Calculated properties

crystal; case; method; remark; result
otherwise H-terminated Si(001)-(2×1); reaction Si4H10(g) → Si2H5* + Si2H5* (dissociative adsorption) at the two atoms of one dimer (bare Si and bare Si), A = 2.36 nm² per surface cell; r2SCAN+rVV10; "this method missed its lab check on barriers; a lower path may exist"; "forward reaction barrier from the adsorbed state 0.88 eV; saddle-point energy relative to the separated reactants 0.13 eV; reverse reaction barrier 2.96 eV; energetic span δE, max(Ej − Ei) with state j after state i 0.88 eV"
Si0.5Ge0.5(100)-(2×1), with one Cl on each dimer atom; etch step (*Ge)(*GeCl)(*Si)SiCl → the surface without it + SiCl2(g) (SiCl2 leaving, with its neighbour's Cl), 1.22 nm² cell; r2SCAN+rVV10; "this method missed its lab check on barriers; a lower path may exist; for the first to leave a perfect terrace; one random arrangement of the alloy; the products lie above the transition state; the saddle covers only part of the step"; activation barrier 3.27 eV
amorphous SiO2; reaction Si-O + HCl → Si-Cl + H-O of one molecule with one Si-O bond, at the bond with the lowest transition state found; rev-vdW-DF2 on r2SCAN+rVV10 geometries; "barely checked against measurements; a learned potential made the glass; probably about 0.2 eV too low, to judge by coupled cluster on molecules; a higher saddle may lie on the way"; energy barrier relative to the most stable pre-reaction complex at the bond 0.85 eV
amorphous Si3N4, surface groups: 4.3 NH2/nm² + 4.3 NH/nm²; reaction N-H* + Ru(chd)(CO)3 → N-Ru(CO)3(chd·H)* (Ru(chd)(CO)3 = tricarbonyl(1,3-cyclohexadiene)ruthenium), A = 1.16 nm² per cell; HSE06-D3(BJ)//r2SCAN+rVV10; "r2SCAN+rVV10 missed its lab check on barriers; a lower path may exist; its edge-sharing tetrahedra may be unusually reactive; one patch of a glass that a learned potential made; the slab has a lower form"; "transition-state energy relative to the adsorbed state 2.39 eV; ETS − E(separated reactants) 1.49 eV"